## Mo4S5Se2Te [P3m1], As substituting for S (site 3 of 5), 1 in 15
HSE06+D3(BJ) results
computed gap between the highest occupied and lowest unoccupied levels: 0.000 eV

## LiHTe (110) [Pmc2_1], 3.7 Å film
PBEsol results
CBM depth below vacuum: 2.1 eV

## Sc6Ru5Fe [C2/m], Pd substituting for Ru (site 1 of 3), 1 in 10
HSE06 results
remark: doubtful: it includes the strain energy of another functional's geometry
substitutional energy: -1.2 eV

## Al8Si [I4/mmm], (101) surface, 14.4 Å film
r2SCAN results
computed bandgap: 0.0 eV

## Fr2NiHF3 [Fmm2]
r2SCAN results
computed bandgap: 1.9 eV

## In3Sn4 [I4/mmm], Ga atom occupying an In lattice site (Ga(In)) (next to 8 In and 4 Sn), 1 in 15
HSE06 results
substitutional energy: 0.2 eV

## Ni6AuZn5 (001) [P2/m], 18.7 Å film
HSE12 results
remark: doubtful: the cell's symmetry or starting geometry may have kept it from a lower structure
WF: 4.7 eV

## cubic BaSi2, neutral native Ba interstitial (Ba(i)), 24-atom cell
r2SCAN results
maximum displacement of a host atom from its unrelaxed position: 3.116 angstrom

## BaSnNb2O8 [P-1], neutral vacant O site (Va(O)) (site 1 of 3), 36-atom cell, from the pure elements
BLYP results
remark: doubtful: it includes the strain energy of another functional's geometry
formation energy: 3.6 eV

## PtPd2Te6 [P-3m1]
r2SCAN results
near-Fermi-level density of states (DOS, window half-width ≈ 0.4 eV): 0.434 states/eV per atom

## CaHf5Al2N2 [P-1], far pair
TPSS results
near-Fermi-level density of states (DOS, window half-width ≈ 0.4 eV): 0.570 states/eV per atom

## TiCo2Al [P4/mmm], Zr atom occupying a Ti lattice site (Zr(Ti)), 1 in 8
r2SCAN results
near-Fermi-level density of states (DOS, window half-width ≈ 0.4 eV): 0.322 states/eV per atom
spin polarisation in the vicinity of the Fermi level: 81.97 %
net spin magnetic moment per cell: 8.228 μB
highest spin magnetic moment among all atomic sites: 0.888 μB

## Ru2ZnO6 [P4_2/mnm]
MACE-MPA-0 (machine-learned potential) results
formation energy: -1.2 eV/atom

## ZrSiO4 [I41/amd], Rh substituting for Zr, 1 in 6
optB88-vdW results
remark: doubtful: the moment doesn't fit the electron count, so bands are partly filled on this k-mesh
net spin magnetic moment per cell: 3.222 μB
highest spin magnetic moment among all atomic sites: 1.953 μB

## MgGa2 [Fd-3m]
HSE06 results
near-Fermi-level density of states (DOS, window half-width ≈ 0.4 eV): 0.387 states/eV per atom

## Sc5IrIn4 (110) [P4/mmm], 6.7 Å film
PBEsol results
remark: doubtful: a missing or small moment may come from starting with too little spin, or none
total magnetic moment per atom: 0.0 Bohr magnetons per atom

## TlAsTe2 [R-3m]
r2SCAN results
bulk modulus B0: 37 GPa

## MgGeSn2O6 [R3], In atom occupying a Sn lattice site (In(Sn)) (site 1 of 2), 1 in 8
PBEsol results
substitutional energy: 0.5 eV

## Zr3PtCu2Al3 [P31m], neutral vacant Zr site (Va(Zr)), 27-atom cell, from the pure elements
MS-PBEl results
remark: doubtful: it includes the strain energy of another functional's geometry
formation energy: 3.9 eV

## MnGa2O4 (110) [C2/m], 14.3 Å film
r2SCAN results
remark: not the ground state
ionization potential (IP): 4.6 eV

## NiTeS [P3m1], two-dimensional structure, 1 layer
r2SCAN results
remark: doubtful: it includes the strain energy of another functional's geometry
formation energy: -0.2 eV/atom

## Sr3Ga3Ge2TaO14 [P321], Pb atom occupying a Ga lattice site (Pb(Ga)), 1 in 6
rMS-RPBEl results
net spin magnetic moment per cell: 0.999 μB
highest spin magnetic moment among all atomic sites: 0.260 μB

## ordered Ga0.2Al0.8N [I4/m]
r2SCAN+D4 results
formation energy: -1.3 eV/atom

## La2Ag4ZnAl3 [C222], Ge atom occupying an Al lattice site (Ge(Al)) (4-fold site), 1 in 9
r2SCAN results
near-Fermi-level density of states (DOS, window half-width ≈ 0.4 eV): 0.583 states/eV per atom

## BaRh2Zn2 (100) [I4/mmm], 11.2 Å film
HSE06 results
remark: doubtful
near-Fermi-level density of states (DOS, window half-width ≈ 0.2 eV): 0.346 states/eV per atom

## Mg3Ir2Ag [P4/mmm], (110) surface, 11.2 Å film
r2SCAN results
WF: 4.4 eV

## Ta2MoCrN4 [P-6m2], Sn atom occupying a Cr lattice site (Sn(Cr)), 1 in 4
PBEsol+DMFT results
largest persistent d-electron local moment in the paramagnet: 1.069 μB
max. d-shell μ_inst: 2.198 μB

## Mg2Zn6S7Se [Cm]
LDA results
computed widest DOS gap near the Fermi level EF: 1.739 eV
computed gap between the highest occupied and lowest unoccupied levels: 1.739 eV

## Ru5Rh [P-6m2], neutral Ru vacancy (site 1 of 3), 54-atom cell, Rh-rich
PBEsol results
formation energy: 3.0 eV

## Zr4O4TeS3 [I4mm]
TASK results
mh* (harmonic average over directions): 0.568 m₀

## Ba2Sr6Ca (100) [C2/m], 12.6 Å film
HSEsol results
WF: 2.5 eV

## Zn2SnGeAs4 [I-4]
PBEsol results
Voigt–Reuss–Hill shear modulus: 35.12 GPa
aggregate Young's modulus Y (VRH): 89.06 GPa
ω_max(Γ) of the simulation cell: 255.0 1/cm
energy relative to the composition-weighted average of ZnSnAs2 and ZnGeAs2 in their I-42d forms: 5.317 meV atom⁻¹
ν_VRH: 0.268
isotropic aggregate VP: 4.516 km s⁻¹